Within HSE06 with spin–orbit coupling, electrons in tetragonal In2SiTe (space group I-42d) is found to have an absolute Seebeck coefficient S(T = 600 K) at doping level N = 1e+18 cm⁻³ of -272 μV K⁻¹, an absolute Seebeck coefficient S(T = 600 K) at doping level N = 1e+19 cm⁻³ of -146 μV K⁻¹ and an absolute Seebeck coefficient S(T = 600 K) at doping level N = 1e+20 cm⁻³ of -139 μV K⁻¹.

Electrons in tetragonal AgBiCr2O8 (space group I-4) was studied in HSE06 with spin–orbit coupling, where its absolute Seebeck coefficient S(T = 600 K) at doping level N = 1e+18 cm⁻³ equals -739 μV K⁻¹, its absolute Seebeck coefficient S(T = 600 K) at doping level N = 1e+19 cm⁻³ equals -541 μV K⁻¹, its absolute Seebeck coefficient S(T = 600 K) at doping level N = 1e+20 cm⁻³ equals -344 μV K⁻¹ and its absolute Seebeck coefficient S(T = 600 K) at doping level N = 1e+21 cm⁻³ equals -156 μV K⁻¹.

Holes in triclinic Ca2ZrTiSi2O10 (space group P-1) was studied in HSE06 with spin–orbit coupling, where its absolute Seebeck coefficient S(T = 600 K) at doping level N = 1e+18 cm⁻³ equals 783 μV K⁻¹, its absolute Seebeck coefficient S(T = 600 K) at doping level N = 1e+19 cm⁻³ equals 585 μV K⁻¹, its absolute Seebeck coefficient S(T = 600 K) at doping level N = 1e+20 cm⁻³ equals 388 μV K⁻¹ and its absolute Seebeck coefficient S(T = 600 K) at doping level N = 1e+21 cm⁻³ equals 201 μV K⁻¹.

Within HSE06 with spin–orbit coupling, holes in tetragonal SnSiSe4 (space group P-42c) is found to have an absolute Seebeck coefficient S(T = 600 K) at doping level N = 1e+18 cm⁻³ of 745 μV K⁻¹, an absolute Seebeck coefficient S(T = 600 K) at doping level N = 1e+19 cm⁻³ of 547 μV K⁻¹, an absolute Seebeck coefficient S(T = 600 K) at doping level N = 1e+20 cm⁻³ of 349 μV K⁻¹ and an absolute Seebeck coefficient S(T = 600 K) at doping level N = 1e+21 cm⁻³ of 156 μV K⁻¹.

Electrons in monoclinic GaAlTe3 (space group Cc) was studied in r2SCAN with spin–orbit coupling (remark: The undoped crystal's own electrons and holes change the coefficient by 10 μV/K or more up to 10¹⁸ per cm³ at 900 K, and the second set's often at heavier doping and lower temperature too. Those values hang on the gap, and on giving electrons and holes the same relaxation time. r2SCAN usually makes a gap too narrow. HSE06 gives these bands a gap of 1.23 eV), where its absolute Seebeck coefficient S(T = 600 K) at doping level N = 1e+18 cm⁻³ equals -482 μV K⁻¹, its absolute Seebeck coefficient S(T = 600 K) at doping level N = 1e+19 cm⁻³ equals -288 μV K⁻¹, its absolute Seebeck coefficient S(T = 600 K) at doping level N = 1e+20 cm⁻³ equals -126 μV K⁻¹ and its absolute Seebeck coefficient S(T = 600 K) at doping level N = 1e+21 cm⁻³ equals -58 μV K⁻¹.

Holes in Ba4InTaO8 (space group Cmmm) was studied in HSE06 with spin–orbit coupling, where its absolute Seebeck coefficient S(T = 600 K) at doping level N = 1e+18 cm⁻³ equals 759 μV K⁻¹, its absolute Seebeck coefficient S(T = 600 K) at doping level N = 1e+19 cm⁻³ equals 561 μV K⁻¹, its absolute Seebeck coefficient S(T = 600 K) at doping level N = 1e+20 cm⁻³ equals 368 μV K⁻¹ and its absolute Seebeck coefficient S(T = 600 K) at doping level N = 1e+21 cm⁻³ equals 198 μV K⁻¹.

Holes in SrCaLaSbO6 (space group Pc) was studied in r2SCAN with spin–orbit coupling (remark: The holes are so heavy that they may hop rather than move in bands, which the calculation assumes), where its absolute Seebeck coefficient S(T = 600 K) at doping level N = 1e+18 cm⁻³ equals 819 μV K⁻¹, its absolute Seebeck coefficient S(T = 600 K) at doping level N = 1e+19 cm⁻³ equals 621 μV K⁻¹, its absolute Seebeck coefficient S(T = 600 K) at doping level N = 1e+20 cm⁻³ equals 423 μV K⁻¹ and its absolute Seebeck coefficient S(T = 600 K) at doping level N = 1e+21 cm⁻³ equals 226 μV K⁻¹.

Within HSE06 with spin–orbit coupling, electrons in MgSnTe2 (space group R-3m) is found to have an absolute Seebeck coefficient S(T = 600 K) at doping level N = 1e+18 cm⁻³ of -104 μV K⁻¹, an absolute Seebeck coefficient S(T = 600 K) at doping level N = 1e+19 cm⁻³ of -133 μV K⁻¹, an absolute Seebeck coefficient S(T = 600 K) at doping level N = 1e+20 cm⁻³ of -166 μV K⁻¹ and an absolute Seebeck coefficient S(T = 600 K) at doping level N = 1e+21 cm⁻³ of -62 μV K⁻¹.